{"compound": "amorphous InGaZnO4 (cooled at 270 K/ps)", "system": "Zn atom (bonded to 4 O; 2.78 Å from the defect) at interstitial H (charge +1; as a hydroxyl; nearest metals In at 2.7 Å, Zn at 2.8 Å, In at 2.8 Å, In at 3.1 Å and In at 3.1 Å)", "method": "DFT (r2SCAN)", "remark": "not checked against measurements; a learned potential made the glass; includes a lasting rearrangement of the glass; without the cell's charged background, about 0.2 eV higher per unit of positive charge; with the core hole its sign may differ", "Zn 1s binding energy shift in the initial-state approximation, relative to the Zn mean in the pristine film [eV]": 0.24, "initial-state zinc 1s core-electron binding energy minus that of the same atom without the defect [eV]": 0.24}